{"formula": "CdGaSbTe", "sg": "R3m, rhombohedral", "xc": "PET-MAD-S 1.6 (machine-learned potential)", "K_0 [GPa]": 41}
{"formula": "InGaAlP3", "sg": "Imm2", "xc": "PET-OMAD-S+D3(BJ) (machine-learned potential)", "K_0 [GPa]": 80}
{"formula": "SrRuFeB₂", "sg": "I-4m2, tetragonal", "xc": "SevenNet-l3i5 (machine-learned potential)", "K_0 [GPa]": 86}
{"formula": "Zn4SSe2Te", "sg": "Pmm2", "xc": "PBEsol", "K_0 [GPa]": 63}
{"formula": "RaGaO₆I", "sg": "P312, trigonal", "xc": "PBEsol", "K_0 [GPa]": 92}
{"formula": "Mo₃Si₄Ge₂", "sg": "C2, monoclinic", "xc": "PBEsol", "K_0 [GPa]": 206}
{"formula": "Ga₃In₂Bi₅", "sg": "I-4m2, tetragonal", "xc": "PET-OMAD-S (machine-learned potential)", "K_0 [GPa]": 37}
{"formula": "Lu2PdAg", "sg": "P4/mmm", "xc": "MACE-MPA-0 (machine-learned potential)", "K_0 [GPa]": 79}
{"formula": "Ba₄MgCd", "sg": "P4/mmm, tetragonal", "xc": "SevenNet-0 (machine-learned potential)", "K_0 [GPa]": 13}
{"formula": "V₆WMo", "sg": "P4/mmm, tetragonal", "xc": "PET-OMAD-S (machine-learned potential)", "K_0 [GPa]": 191}
{"formula": "Ra₂LaFeO₆", "sg": "Fm-3m, cubic", "xc": "PBEsol", "remark": "not the ground state", "K_0 [GPa]": 136}
{"formula": "Sr₃Au₂Mg₂P₄", "sg": "P-3m1, trigonal", "xc": "PBEsol", "K_0 [GPa]": 66}
{"formula": "NaKPdH₂", "sg": "I4mm, tetragonal", "xc": "PBEsol", "K_0 [GPa]": 19}
{"formula": "Hf₂SnPtSe₈", "sg": "P3m1, trigonal", "xc": "rVV10", "K_0 [GPa]": 38}
{"formula": "Ba₂TiS₂Te₂", "sg": "I4/mmm, tetragonal", "xc": "PBEsol", "K_0 [GPa]": 50}
{"formula": "In₃Ga₂Al₂Sb₇", "sg": "R3m, rhombohedral", "xc": "PET-OMAD-S+D3(BJ) (machine-learned potential)", "K_0 [GPa]": 51}
{"formula": "Ag₃Al₅", "sg": "Amm2, orthorhombic", "xc": "EAM (force field)", "remark": "doubtful: it relaxed to a cell whose proportions differ from the given one's by over 8%", "K_0 [GPa]": 102}
{"formula": "Cs₃WO₃F₃", "sg": "R3, rhombohedral", "xc": "r2SCAN", "K_0 [GPa]": 33}
{"formula": "LuZrZnCd", "sg": "I4/mmm", "xc": "PET-MAD-S 1.6 (machine-learned potential)", "K_0 [GPa]": 77}
{"formula": "TiRuCu", "sg": "I4mm", "xc": "PBEsol", "K_0 [GPa]": 195}
{"formula": "CoPd₇", "sg": "Fm-3m, cubic", "xc": "PET-OMat-S (machine-learned potential)", "K_0 [GPa]": 157}
{"formula": "K3NaN4F2", "sg": "Cm", "xc": "PET-MAD-S 1.6 (machine-learned potential)", "K_0 [GPa]": 28}
{"formula": "La₂AsSe", "sg": "Pmmn, orthorhombic", "xc": "PET-OMAD-S (machine-learned potential)", "K_0 [GPa]": 71}
{"formula": "InSbCl6", "sg": "P312", "xc": "vdW-DF-cx", "K_0 [GPa]": 11}